Calculated properties

r2SCAN+rVV10 predicts that the reaction O-H* + In(acac)3 → O-In(acac)2* + Hacac (first ligand exchange) on α-cristobalite SiO2(101) with a single-silanol surface concentration of 4.9 × 10¹⁴ cm⁻² (1.63 nm² cell) (remark: not checked against measurements) has an energy of adsorption of the unreacted species (exothermic taken as negative) of -1.55 eV, an energy of reaction ΔEr (reactants and products both separated) of -0.49 eV, a ΔE from infinitely separated reactants to infinitely separated products for the best of the sites tested of -0.86 eV, a reaction energy from isolated reactants to adsorbed products (before desorption) of -1.51 eV and an energy cost of releasing the product molecule from the surface into the gas phase of 1.02 eV.
ωB97M-V/SMD//B3LYP-D4 gives the third TS of the Si-N hydrolysis of SiF3-NHSiF3 (Si3N4 cluster model) in water (3 further explicit waters, in pure water, associative path; at this point: 2 H transfers) a Wiberg bond index (WBI) for the Si-N bond to the departing group of 0.53, an IAO-derived charge of the silicon center of 2.00 e and an IAO-derived partial atomic charge on the N being displaced of -1.09 e.
DFT-r2SCAN predicts that Ru (Fm-3m, no. 225) (in biaxial tension in (110), equal strains in the plane, free along its normal) has a volumetric strain under a biaxial strain of 0.8% of 1.2 % and a volumetric strain under a biaxial strain of 2% of 2.9 %.
DFT-HSE06 predicts that Pd_Ga in zincblende GaP (F-43m, no. 216) (charge 0, spin 3/2, about Td symmetry, nucleus: Pd with 4 P at 2.36 Å, part of the defect and with the most spin) (remark: transition-metal guests' couplings missed their lab check; the ground state is unsure; the orbital term is left out, and may be large) has a dipolar ¹⁰⁵Pd hyperfine coupling constant T (A∥ = A_iso + 2T) of 0.00 MHz.
r2SCAN ΔSCF predicts that an In atom (neighbours O at 2.06, 2.19, 2.22, 2.24 and 2.25 Å; H at 1.84 Å; nearest metal In at 3.02 Å; 1.84 Å from the defect) at an O vacancy holding two H (charge 0; as two H on metals; the missing O was bonded to 2 In and 2 Zn; nearest metals Zn at 1.9 Å, In at 2.4 Å, Zn at 2.6 Å, In at 2.8 Å and Zn at 3.0 Å) in amorphous In-Zn oxide (In:Zn = 1:2) (remark: not checked against measurements; a learned potential made the glass) has an In 3d chemical shift in binding energy, referenced to the average of all In sites in the defect-free film of -0.43 eV.
RPBE gives an O vacancy near the interface of SiO2 on Si0.75Ge0.25(001) strained to Si (0.9 Å into the Si0.75Ge0.25 from interface 1, total charge 0, reaction: among the atoms of Si-Si + NH3, a step that breaks N-H and forms Si-H) (remark: one path at one site in one model; a more direct path may be much lower; not checked against measurements) an energy barrier from the initial state to the transition state of 0.68 eV and a back-reaction barrier, Eb,rev of 0.75 eV.
r2SCAN+rVV10 gives orthorhombic Pbca (antipolar) Hf0.5Zr0.5O2 doped with Mg at a 3.12% cation-site fraction and O-deficient through 1.56% compensating and 1.56% uncompensated O-site vacancies (stress-free, one quasi-random Zr16Hf15MgO62 cell) (remark: not checked against measurements) a ΔE vs. Pca2_1 of -10.4 meV per formula unit.
DFT-PBEsol gives AlN with dual cation substitution by Zn (8.33%) and Hf (8.33%) in the layered-hexagonal (h-BN-type) phase, layers held planar (clamped to the wurtzite phase's (0001) plane at +1% biaxial strain, one quasi-random Al40Zn4Hf4N48 cell) (remark: the same calculation in HSE06 missed its lab check) a calculated E_gap (counting any defect levels) of 2.10 eV.
HSE06 + one-dimensional multiphonon theory predicts that C on Ge's site next to C on Ge's site in diamond-cubic Ge (Fd-3m) (net spin 1 μB at charge -1 and 0 μB at charge -2) (remark: the spin is unsure; the pair isn't bound at some charges; such values missed their lab check badly, and real capture can be far faster) has a direct nonradiative multiphonon electron capture cross section at T = 300 K, initial charge state -1 of 1.3e-15 cm², a direct nonradiative multiphonon electron capture cross section at T = 150 K, initial charge state -1 of 1.2e-15 cm², a direct nonradiative multiphonon electron capture cross section at T = 450 K, initial charge state -1 of 1.2e-15 cm², a direct multiphonon electron capture coefficient at 300 K for the defect in charge state -1 of 3.3e-08 cm³/s and an Ea of the electron capture cross section around 300 K, defect initially in charge state -1 of 0.00 eV.
harmonic transition-state theory on rev-vdW-DF2 gives the reaction Al(CH3CH(CH2)CH3)3I* → Al(CH3CH(CH2)CH3)3* + I* on Al/Cu-terminated θ-CuAl2(101) (remark: this method missed its lab check on barriers; no saddle was found on the path) a log10(k1/s⁻¹), forward step, T = 200 °C of 12.3, a log10(k1/s⁻¹), forward step, T = 300 °C of 12.6, a log10(k1/s⁻¹), forward step, T = 400 °C of 12.9 and a log₁₀(k_−1/s⁻¹), reverse step, per site with θ = 1 for each reacting adsorbate, T = 300 °C of 9.5.
PBEsol on r2SCAN geometries predicts that Ir migration by the vacancy mechanism in Ti (P63/mmc) (on Ti's site, paired with a vacancy of Ti) (remark: not checked against measurements) has a solute–vacancy binding enthalpy at 0 K (positive when the pair is bound) of 0.31 eV.
r2SCAN on PBEsol geometries predicts that randomly placed Ru atoms on Al sites in Al (Fm-3m) (2.9 per 100 lattice sites) has an approximate percentage of the projected density of states at EF on Al atoms of 78 % and an approximate percentage of the projected density of states at EF on Ru atoms of 22 %.
PBEsol on HSE06 geometries predicts that a Ca_Al-Mg_Al pair in wurtzite AlN (P63mc, no. 186) (charge 0, spin 1, about Cs symmetry, nucleus: Al with 4 N at 1.83 to 1.92 Å, 1.92 Å from the atom with the most spin, mean of 2 alike) (remark: the ground state is unsure; the isotropic part lacks core polarization) has a ²⁷Al isotropic hyperfine coupling constant of -9.44 MHz and a ²⁷Al dipolar hyperfine coupling b (A∥ = a_iso + 2b) of 0.24 MHz.
transition-state theory on r2SCAN+rVV10 predicts that the reaction Si-Si + H2 → Si-H + H-Si of one molecule with one Si-Si bond in SiOₓ (amorphous, x = 1.5, cell formula Si44O66) (at one 2.36 Å bond picked for a low transition state and for a low product, with the attacked Si bonded to 2 O and 2 Si, and the leaving Si to 2 O and 2 Si at angles of 100°, 101° and 108° to the bond) (remark: not checked against measurements; the glass is a bond-switching model; other bonds change too; the highest of 2 saddles; no tunnelling or back reaction) has a decadic logarithm of the kinetic prefactor in s⁻¹ with the zero-point vibrational term at 25 °C of 13.6, a log10 of the rate constant in s⁻¹ from the pre-reaction complex at 400 °C of 2.1, a log10 of the reaction rate per bond in s⁻¹ at 400 °C, in equilibrium with the gas at 1 bar of -6.9, a decadic logarithm of the kinetic prefactor in s⁻¹ with the zero-point vibrational term at 400 °C of 12.8, a log10 of the rate constant in s⁻¹ from the pre-reaction complex at 900 °C of 6.3 and a log10 of the reaction rate per bond in s⁻¹ at 900 °C, in equilibrium with the gas at 1 bar of -1.2.
DFT-PBEsol predicts that 4-atom Bi cluster on a free-standing MoS2 monolayer with 1/16 of the top-layer S atoms removed (lowest form found, unreacted with the surface) (remark: the same calculation in r2SCAN+rVV10 missed its lab check; each separated part has a vacancy of its own) has a binding energy per atom relative to isolated adatoms (positive = bound) of -0.73 eV, a dissociation energy for loss of one atom as an isolated adatom of -0.06 eV and an energy to split into supported clusters of 2 and 2 atoms of 1.05 eV.
r2SCAN+rVV10 predicts that a surface O atom (bonded to 2 H and 2 La; donating an H bond to F, donating an H bond to O; 0.2 Å above the adsorbate-free surface's top heavy atom) beside intact adsorbed MoF6 on hydroxylated hexagonal La2O3(0001), with 10.0 OH per nm² (coverage 0.83 per nm²) (remark: one of several forms of this termination; the surface is metastable, as it has a lower form; a bond of the surface opens) has a shortest O–H bond of 0.97 Å, a longest O–H bond length of 1.02 Å, a shortest O–La bond of 2.60 Å, a longest O–La bond length of 2.83 Å, a H···acceptor distance of the hydrogen bond donated to O of 1.53 Å and a H···acceptor distance of the hydrogen bond donated to F of 1.86 Å.